Computed values

GeC4Si3 in P3m1, at 10 GPa | DFT-PBE | relative change in volume ΔV/V_0 -4.638 %
Ta2PSbS2 in Cm, no. 8 | AM05 | Debye temperature Θ_D from the average sound velocity 273.3 K
CdZnSe2 in P3m1 | DFT-PBEsol | density 5.511 g/cc | mean NN distance 2.495 Å | cell parameter a 4.132 Å | cell length c 6.842 Å | average Se-site bond length (4 nearest neighbors) 2.545 Å
NaCrSe2 in R-3m, no. 166 | DFT (LDA) | average electron effective mass 0.34 m₀
AlNbC2 in P6_3mc, no. 186 | DFT-PBEsol (remark: doubtful: the gap is so narrow that the bands may be inverted) | average electron effective mass 0.36 m₀
alpha-lithium aluminate in R-3m, no. 166, (0001) biaxial strain, ε = +2% | SevenNet-0 (machine-learned potential) (remark: without LO-TO splitting) | highest-frequency Γ mode without LO–TO splitting 642 cm^-1
GeBi2Sb2I2 in R-3m, no. 166, -2.4% biaxial strain in (0001), no Poisson relaxation | rev-vdW-DF2 (remark: doubtful: the gap is so narrow that the bands may be inverted) | average electron effective mass 0.07 m₀
Al4NPAs2 in R3m, no. 160 | DFT-PBEsol | V/N 18.9 Å³ per atom
Ag6SbBi in P-6m2 | PET-MAD-S 1.6 (machine-learned potential) (remark: without LO-TO splitting) | highest-frequency Γ mode without LO–TO splitting 141 cm^-1
Be2SnSiN4 in Ama2, no. 40 | DFT (LDA) (remark: doubtful) | average electron effective mass 0.41 m₀
tungsten in Im-3m, no. 229 | DFT-PBEsol | density of electronic states g(E) within roughly 0.2 eV on either side of the Fermi level 0.460 states/eV per atom | average Fermi velocity 8.250 10⁵ m/s
GaB3N3As in Pmm2 | PBE+D3(BJ) | density 3.302 g/cc | mean NN distance 1.498 Å | cell parameter a 2.732 Å | lattice constant b 6.278 Å | cell length c 6.424 Å | average Ga-site bond length (2 nearest neighbors) 1.830 Å
Hf3Nb2Mo3N8 in Pm, no. 6, uniaxially strained by +1.5% along [100] | DFT-PBEsol | density of electronic states g(E) within roughly 0.4 eV on either side of the Fermi level 0.391 states/eV per atom | strain-induced change in total energy 2.610 meV per atom | longitudinal stress in uniaxial tension (+) or compression (−) 5.368 GPa
bcc iron | DFT-r2SCAN | bulk modulus K 178 GPa [experiment: bulk modulus 169.8 GPa (293 K, soft iron)]
BaCaW2O8 in I-4, at 15 GPa | r2SCAN+SOC | calculated smallest direct gap 4.634 eV
delta′-niobium nitride in P6_3/mmc, no. 194, uniaxially strained by +2% along [0001] | DFT-r2SCAN | density of electronic states g(E) within roughly 0.2 eV on either side of the Fermi level 0.178 states/eV per atom | average Fermi velocity 3.957 10⁵ m/s | strain-induced change in total energy 7.438 meV per atom | longitudinal stress in uniaxial tension (+) or compression (−) 11.27 GPa